First-principles data

rhombohedral Cd5STe4 (R3m), (11-20) surface, d_slab = 6.8 Å | PBE+D3 | CBM depth below vacuum: 3.51 eV